Simulation summary

Formula & Method & Remark & Result \\
\hline
monolayer molybdenum ditelluride stacked on monolayer germanium monohydride & HSE06 with r²SCAN's spin-orbit shift & - & theoretical lower sheet's gap 1.952 eV; theoretical upper sheet's gap 1.367 eV \\
BiInO3/KNb0.75Sb0.25O3 on BiInO3(001) & a dielectric-dependent hybrid with spin–orbit coupling & this method failed a lab check: barrier for electrons & electron barrier from the first layer into the second -0.780 eV \\
P42/nmc ZrO2(001) on Im-3m Nb(100) & r²SCAN+rVV10 & this method missed its lab check & static permittivity of the film's bulk crystal along the normal 18.1; electronic permittivity of the film's bulk crystal along the normal 4.73 \\
Al0.8125Ga0.1875As0.4375Sb0.5625/AlAs0.625Sb0.375 on InP(001) & HSE06 with spin–orbit coupling & - & electron barrier from the first layer into the second -0.191 eV; hole barrier from the first layer into the second 0.226 eV; theoretical first layer's gap 1.488 eV; theoretical second layer's gap 1.523 eV \\
6H-SiC(0001) with a HfMo2 overlayer & r²SCAN with HSE06 band edges & this method failed its lab check & electron barrier 0.73 eV; hole barrier 2.18 eV \\
Ga0.125In0.875As/InP0.1875As0.8125 on a (001) GaSb substrate & HSE06 with spin–orbit coupling & - & electron barrier from the first layer into the second 0.094 eV; hole barrier from the first layer into the second 0.081 eV; theoretical first layer's gap 0.218 eV; theoretical second layer's gap 0.393 eV \\
β-Ga1.25Al0.75O3/β-Al0.75In0.5Ga0.75O3 on a (010) β-Ga2O3 substrate & a dielectric-dependent hybrid with spin–orbit coupling & this method failed a lab check: barrier for holes & hole barrier from the first layer into the second -0.031 eV \\
largely disordered Zr3Zn on amorphous HfO2 & r2SCAN & a learned potential made the glass; this method failed its lab check & effective work function 3.588 eV \\